First-principles data

With DFT-HSE06, we obtain for AlGa₄InP₆ [Pmm2] an energy of formation of -0.5 eV per atom.
Calculations on InAuNb [P6₃/mmc] (same cell size and shape as NbAuAl) with SCAN yield a theoretical band gap of 0.0 eV.
Calculations on CB₄Cl₆O [R3m] (external pressure of 1 GPa) with r2SCAN+D3(BJ) (remark: doubtful) yield a mean electron mass of 1.93 electron masses.
With vdW-DF2, we obtain for Zn₃Mg₂S₂Se₃ [Imm2] ((010) biaxial strain, ε = +1%) a mean electron mass of 0.16 electron masses.
With MACE-MPA-0 (machine-learned potential), we obtain for K2InBiI6 [R3] (remark: without LO-TO splitting) a top optical phonon of 102 cm⁻¹.
With PET-MAD-S 1.6 (machine-learned potential), we obtain for Mo₃Nb₅ [P4/mmm] (under uniaxial strain of -2.4% in the [001] direction) a volume of 17 Å³ per atom.
With DFT-HSE06, we obtain for Hg3Zn5S6Se2 [P3m1] (-0.8% biaxial strain in the (0001) plane) a theoretical band gap of 0.7 eV.
With DFT-r2SCAN, we obtain for TiNi5Cu2 [I4/mmm] (-0.8% biaxial strain in the (001) plane) (remark: doubtful: the average over energy may be far from the value at the Fermi level itself, and can even change the other way) a density of states within about 0.2 eV of the Fermi level of 0.702 states/eV per atom.
With DFT-r2SCAN, we obtain for GaCoF6 [R-3] (+1.5% uniaxial strain along [0001]) (remark: doubtful: the run may have ended in a false, metastable or unconverged electronic or spin state) a density of states within about 0.2 eV of the Fermi level of 0.647 states/eV per atom.
Calculations on CdLiAgSiS₄ [I-4] with MACE-MPA-0 (machine-learned potential) yield a lowest optical phonon at the zone centre (negative if imaginary) of 45.37 cm⁻¹.
Calculations on PbCdF₆ [R-3] (external pressure of 6 GPa) with DFT-HSE06 yield a volume of 14 Å³ per atom.
With r2SCAN+SOC, we obtain for PbSn4S2Te3 [I4/mmm] (remark: doubtful: it includes the strain energy of another functional's geometry) an energy of formation of -0.3 eV per atom.